First-principles data

## monoclinic HfO2, Ti substituting for Hf paired with N at an interstitial site, net spin 0 μB at charge +1 and 1 μB at charge 0, in a metastable form at charge +1
HSE06 + one-dimensional multiphonon theory results
remark: one charge is never the lowest (negative U); the host also self-traps holes; depends on where the coupling is taken; such values missed their lab check badly, and real capture can be far faster
σ_p (direct multiphonon, 300 K, q = 0): 2.5e-15 cm²
σ_p (direct multiphonon, 150 K, q = 0): 2.5e-15 cm²
σ_p (direct multiphonon, 450 K, q = 0): 2.7e-15 cm²
direct multiphonon hole capture coefficient at 300 K for the defect in charge state 0: 1.6e-08 cm³/s
thermal activation energy of σ_p near 300 K, hole capture by the defect in charge state 0: 0.00 eV

## 3C-SiC (#216), Au substituting for Si, net spin 2 μB at charge +1 and 3 μB at charge 0
HSE06 + one-dimensional multiphonon theory results
remark: other routes probably dominate; such values missed their lab check badly, and real capture can be far faster
electron trapping cross-section at 300 K, direct multiphonon mechanism, trap charge +1 before capture: 4e-23 cm²
electron trapping cross-section at 150 K, direct multiphonon mechanism, trap charge +1 before capture: 3.7e-23 cm²
electron trapping cross-section at 450 K, direct multiphonon mechanism, trap charge +1 before capture: 9.6e-23 cm²
electron capture coefficient C_n at 300 K by direct multiphonon capture, initial charge state +1: 8.4e-16 cm³/s
E_σ for electron capture near 300 K, initial charge state q = +1: 0.03 eV